DFT results

Task: estimate the LDA result for cubic zirconium(IV) oxide [Fm-3m].
Answer: arithmetic mean of the Voigt and Reuss shear moduli 120.2 GPa, VRH Young's modulus 314.4 GPa, ν_H 0.308, longitudinal wave velocity of the polycrystalline aggregate 8.197 km/s, transverse sound velocity v_t of the polycrystalline aggregate 4.315 km/s and Debye temperature derived from elastic moduli 654.6 K
Measurements on ZrO2 (Fm-3m) find a Young's modulus of 210 GPa (cubic) and a Poisson's ratio of 0.31 (cubic, 298 K). Measurements on ZrO2 (monoclinic, P21/c) find a shear modulus of 97 GPa (polycrystal, extrapolated to zero porosity). Measurements on ZrO2 (phase not stated) find a longitudinal speed of sound of 7020 m/s (ceramic, sample density 5.70 g/cm3) and a transverse speed of sound of 3660 m/s (ceramic, sample density 5.70 g/cm3).

Q: What does PET-OMat-S (machine-learned potential) give for Cd6Te2S3Se [Cm]?
A: The arithmetic mean of the Voigt and Reuss shear moduli is 14.53 GPa, the VRH Young's modulus is 39.29 GPa, the highest zone-center phonon frequency of the computed cell is 258.3 cm^-1 and the energy of mixing ΔE_mix (reference states: Cd6S5Se and Cd6Te5Se, both in space group Cm) is 18.54 meV per atom.

Task: estimate the MACE-MPA-0 (machine-learned potential) result for NaGaSSe [P3m1].
Answer: arithmetic mean of the Voigt and Reuss shear moduli 19.32 GPa, VRH Young's modulus 50.81 GPa, C11 90.70 GPa, C12 46.99 GPa, C13 17.15 GPa and C33 76.78 GPa

Q: What does SevenNet-0 (machine-learned potential) give for InGaScAlO6 [Cm]?
A: The arithmetic mean of the Voigt and Reuss shear moduli is 58.67 GPa, the VRH Young's modulus is 154.4 GPa, the highest zone-center phonon frequency of the computed cell is 729.3 cm^-1, the energy of mixing ΔE_mix (reference states: InGaAl2O6 and InGaSc2O6, both in space group Cm) is -46.33 meV per atom, the ν_H is 0.315 and the longitudinal wave velocity of the polycrystalline aggregate is 6.736 km/s.

Q: What does MACE-MPA-0 (machine-learned potential) give for half-Heusler ScPtSb [F-43m]?
A: The arithmetic mean of the Voigt and Reuss shear moduli is 50.03 GPa, the VRH Young's modulus is 130.9 GPa, the C11 is 168.9 GPa, the C12 is 86.33 GPa, the C44 is 56.87 GPa and the ν_H is 0.308.

Q: What does GGA-PBE give for zinc blende Si0.5Ge0.5?
A: The arithmetic mean of the Voigt and Reuss shear moduli is 56.46 GPa, the VRH Young's modulus is 135.1 GPa, the C11 is 131.3 GPa, the C12 is 45.65 GPa, the C44 is 67.90 GPa and the ν_H is 0.197.

Task: estimate the PET-MAD-S 1.6 (machine-learned potential) result for AuCuSn2 [P-3m1].
Answer: arithmetic mean of the Voigt and Reuss shear moduli 27.61 GPa, VRH Young's modulus 74.50 GPa, C11 111.1 GPa, C12 71.69 GPa, C13 56.21 GPa and C33 154.4 GPa

Q: What does MACE-MPA-0+D3(BJ) (machine-learned potential) give for ordered Mg0.5Cd0.5In2O4 [F-43m]?
A: The arithmetic mean of the Voigt and Reuss shear moduli is 49.62 GPa, the VRH Young's modulus is 132.3 GPa, the C11 is 176.5 GPa, the C12 is 109.5 GPa and the C44 is 64.55 GPa.

Q: What does GFN1-xTB (tight binding) give for ordered Sn0.5Ge0.5 [P63mc]?
A: The arithmetic mean of the Voigt and Reuss shear moduli is 23.32 GPa, the VRH Young's modulus is 62.51 GPa, the C11 is 98.03 GPa, the C12 is 51.20 GPa, the C13 is 43.16 GPa and the C33 is 115.2 GPa.

Q: What does GGA-PBE give for SnGe2Se2Te [P3m1]?
A: The arithmetic mean of the Voigt and Reuss shear moduli is 21.52 GPa, the VRH Young's modulus is 53.16 GPa, the C11 is 84.00 GPa, the C12 is 21.11 GPa and the C13 is 20.58 GPa.

Task: estimate the SevenNet-l3i5 (machine-learned potential) result for Zr2NbCN2 [Imm2].
Answer: arithmetic mean of the Voigt and Reuss shear moduli 122.4 GPa, VRH Young's modulus 313.3 GPa, ν_H 0.280, longitudinal wave velocity of the polycrystalline aggregate 7.460 km/s, transverse sound velocity v_t of the polycrystalline aggregate 4.121 km/s and Debye temperature derived from elastic moduli 595.3 K

Q: What does SevenNet-0 (machine-learned potential) give for Mn2AlSb [P21]?
A: The arithmetic mean of the Voigt and Reuss shear moduli is 45.73 GPa and the VRH Young's modulus is 114.7 GPa.